Computed values

RPA@r2SCAN gives Os2O2BrCl3 (C2) an energy of mixing from OsOCl2 and OsOBr2 in the Immm structure of -11.37 meV/atom.
PET-OMAD-S (machine-learned potential) gives ordered Li3Ba2Ta0.5Nb0.5N4 (C2) a transverse speed of sound in a polycrystal of 2.526 km/s and an elastic Debye temperature of 339.0 K.
PBEsol+U predicts that SrMnF6 (R-3m) (remark: doubtful) has a mean electron effective mass of 1.91 m_e.
r2SCAN gives a neutral iridium vacancy defect in Sr2Ir2GaSi (P4mm) (24-atom supercell) a mean outward shift of the defect site's first shell of neighbours of -0.208 Å and a largest shift of a host atom of 0.301 Å.
PBEsol gives the (100) NdCuAl3 surface (I4mm) (thickness t = 6.3 Å) a density of states within about 0.2 eV of the Fermi level of 1.872 states/eV per atom, a spin polarisation near the Fermi level of 67.67 % and a largest spin moment on one atom of 3.461 μB.
r2SCAN gives the (10-10) Cu7Zn2 surface (P-62m) (thickness t = 12.0 Å) a work function of 4.73 eV.
HISS predicts that the (11-20) surface of CdZn3Se2Te2 (P3m1) (8.4 Å film) has a calculated band gap of 2.87 eV.
LDA predicts that a neutral silicon-on-gold antisite defect (4-fold site) in Y3Au4Si4 (Immm) (33-atom supercell) has a density of states within about 0.4 eV of the Fermi level of 0.353 states/eV per atom.
mBEEF gives Si10C9Br (P3m1) (middle pair) (remark: doubtful: it includes the strain energy of another functional's geometry) an interaction energy of the pair (negative for attraction) of -0.868 eV.
MACE-MPA-0 (machine-learned potential) predicts that Heusler NbCo2Al (Fm-3m) has a volume of 13.0 Å³/atom.
LDA gives a 2D sheet of 4H-CdBr2 (4 layers thick) a cleavage energy of 0.13 J/m2.
PBEsol predicts that La3YSc2O6 (C2/m) has a density of states within about 0.4 eV of the Fermi level of 0.335 states/eV per atom and an energy of mixing from LaYO2 and LaScO2 in the R-3m structure of 4.886 meV/atom.
PBEsol predicts that the (111) CuSn2 surface (Fm-3m) (thickness t = 11.1 Å) (remark: doubtful) has a density of states within about 0.2 eV of the Fermi level of 0.491 states/eV per atom.
LDA predicts that the (100) CaRuCuSi2 surface (I-4m2) (thickness t = 6.0 Å) (remark: doubtful: it includes the strain energy of another functional's geometry) has a surface energy of 1.65 J/m2.
PBEsol gives a neutral nickel vacancy defect (next to 8 Al and 6 Ni) in Ni3CuAl2 (P4/mmm) (24-atom supercell) (remark: doubtful: the average over energy may be far from the value at the Fermi level itself, and can even change the other way) a density of states within about 0.4 eV of the Fermi level of 0.468 states/eV per atom.
PBEsol+SOC predicts that a neutral iron vacancy defect in FeAl2 (Fd-3m) (24-atom supercell) (remark: doubtful) has a density of states within about 0.4 eV of the Fermi level of 0.650 states/eV per atom, a net spin moment of the cell of 1.881 μB, a largest spin moment on one atom of 1.320 μB and a largest orbital moment on one atom, in size of 0.062 μB.
SevenNet-l3i5 (machine-learned potential) predicts that SnGe3Si3C (Pm) has a shear modulus (Hill average) of 32.12 GPa, a Young's modulus (Hill average) of 84.12 GPa, a highest zone-centre vibration of the computed cell of 712.5 cm⁻¹, an energy of mixing from Ge4Si3C and Sn4Si3C in the R3m structure of -14.58 meV/atom, a Poisson's ratio (Hill average) of 0.309 and a Vickers hardness (empirical estimate) of 4.851 GPa.
HSE06 predicts that a sulfur-on-selenium substitution in a sheet of Mg2SeI2 (1 in every 7 substituted) has a substitution energy of -0.09 eV.
PBEsol gives USiS (P4/nmm) a lattice constant a of 3.711 Å, a lattice constant c of 7.831 Å, a density of 9.180 g/cm³, a mean distance to the nearest neighbour of 2.645 Å and a shortest distance between two atoms of 2.624 Å. In experiments on USiS (P4/nmm), a = 3.767, c = 8.285 Å (tetragonal) and the density is 8.42 g/cm³ (tetragonal, calculated from X-ray cell).
PBEsol predicts that the (101) surface of BaSr2Fe2O6 (I4/mmm) (11.3 Å film) (remark: not the ground state) has a net magnetic moment of 0.76 μB/atom.
r2SCAN+SOC gives La2Rh3ZnP4 (P-4m2) a density of states within about 0.4 eV of the Fermi level of 0.351 states/eV per atom.
HSE06+D3(BJ) predicts that a neutral selenium vacancy defect (next to 6 In) in In2Bi2Se5 (P-3m1) (36-atom host supercell, chemical potentials taken from the elemental phases) (remark: doubtful: it includes the strain energy of another functional's geometry) has a formation energy of 1.61 eV.
r2SCAN+D3(BJ)-ATM predicts that a cadmium-on-palladium substitution in CaPd4Sn2 (I4/mcm) (1 in every 16 substituted) (remark: doubtful: it includes the strain energy of another functional's geometry) has a substitution energy of 0.92 eV.
r2SCAN+SOC predicts that the (100) LaPtGa2Al surface (Imm2) (thickness t = 12.8 Å) has a density of states within about 0.2 eV of the Fermi level of 0.532 states/eV per atom.